Computed values

tetragonal sodium lanthanum titanate (NaLaTi₂O₆) (I-42m, No. 121) by MACE-MPA-0 (machine-learned potential) → softest optical mode frequency at q = 0 (negative if unstable) -95.23 1/cm
trigonal Al₁₀TaW (P312, No. 149) by EAM (force field) → softest optical mode frequency at q = 0 (negative if unstable) 35.88 1/cm
hexagonal tin (Sn) (P6₃/mmc, No. 194) by GFN1-xTB (tight binding) → softest optical mode frequency at q = 0 (negative if unstable) 24.41 1/cm
orthorhombic ordered Si₀.₅Ge₀.₅O₂ (Cmmm, No. 65) by PET-MAD-S 1.6 (machine-learned potential) → softest optical mode frequency at q = 0 (negative if unstable) 199.3 1/cm
ScInGa2O6 (P-3m1) by DFT-PBEsol → softest optical mode frequency at q = 0 (negative if unstable) 95.26 1/cm, mean high-frequency relative permittivity 4.515, orientationally averaged refractive index in the long-wavelength limit 2.125, optical anisotropy Δn (n_e − n_o) -0.017
monoclinic Ge₂PdSi₂Zr (C2, No. 5) by MACE-MPA-0 (machine-learned potential) → softest optical mode frequency at q = 0 (negative if unstable) -69.98 1/cm
SbTaCl8 (P2) by PET-OMAD-S+D3(BJ) (machine-learned potential) → softest optical mode frequency at q = 0 (negative if unstable) 22.32 1/cm
tetragonal lanthanum copper oxyselenide (LaCuOSe) (P4/nmm, No. 129) by DFT-PBE → softest optical mode frequency at q = 0 (negative if unstable) 49.74 1/cm, mean high-frequency relative permittivity 8.101, orientationally averaged refractive index in the long-wavelength limit 2.846
TiS2 (P-3m1), +2.4% biaxial strain in the (0001) plane, other dimensions held by GFN1-xTB (tight binding) (remark: doubtful: it relaxed to a cell whose proportions differ from the given one's by over 8%) → softest optical mode frequency at q = 0 (negative if unstable) 204.7 1/cm
TaMoN2 (P3m1) by PET-OMAD-S (machine-learned potential) → softest optical mode frequency at q = 0 (negative if unstable) 104.0 1/cm
cubic Ru₂Th (Fd-3m, No. 227), under biaxial strain of +2% in the (001) plane, other dimensions fixed by CHGNet 0.3.0 (machine-learned potential) → softest optical mode frequency at q = 0 (negative if unstable) -82.12 1/cm
MnCo6Pt (P4/mmm) by PET-OMat-S (machine-learned potential) → softest optical mode frequency at q = 0 (negative if unstable) 119.8 1/cm
trigonal ordered Sn₀.₁₂₅Si₀.₈₇₅ (P3m1, No. 156) by DFT-PBEsol → softest optical mode frequency at q = 0 (negative if unstable) 56.18 1/cm
WMoSe6 (P4mm) by PET-OMAD-S (machine-learned potential) → softest optical mode frequency at q = 0 (negative if unstable) -65.29 1/cm
cubic BaTiO3 (Pm-3m), +1% biaxial strain in the (001) plane by DFT-PBE → softest optical mode frequency at q = 0 (negative if unstable) -284.5 1/cm
rhombohedral CSSb₂ (R3m, No. 160) by DFT-PBEsol → softest optical mode frequency at q = 0 (negative if unstable) 36.78 1/cm
cubic CuIn₂O₄ (Fd-3m, No. 227) by DFT-PBE → softest optical mode frequency at q = 0 (negative if unstable) 73.47 1/cm
CrB-type yttrium monosilicide (Cmcm, No. 63) by PET-OMat-S (machine-learned potential) → softest optical mode frequency at q = 0 (negative if unstable) 141.7 1/cm
rhombohedral Al₂CS (R3m, No. 160) by DFT-PBE → softest optical mode frequency at q = 0 (negative if unstable) 147.6 1/cm, mean high-frequency relative permittivity 7.014, orientationally averaged refractive index in the long-wavelength limit 2.648
monoclinic Cu₂Na₂O₆W (C2/m, No. 12) by PET-OMat-S (machine-learned potential) → softest optical mode frequency at q = 0 (negative if unstable) 97.24 1/cm
tetragonal CoPW₄ (P4/mcc, No. 124) by MACE-MPA-0 (machine-learned potential) → softest optical mode frequency at q = 0 (negative if unstable) 57.12 1/cm
KLaRu2O6 (P4/mmm) by SevenNet-0 (machine-learned potential) → softest optical mode frequency at q = 0 (negative if unstable) 67.75 1/cm
orthorhombic CdTe₃Zn₂ (C222₁, No. 20) by PET-OMAD-S+D3(BJ) (machine-learned potential) → softest optical mode frequency at q = 0 (negative if unstable) 37.49 1/cm
tetragonal Ag₃AuCl₄ (I4/mmm, No. 139) by PET-OMat-S (machine-learned potential) → softest optical mode frequency at q = 0 (negative if unstable) 26.30 1/cm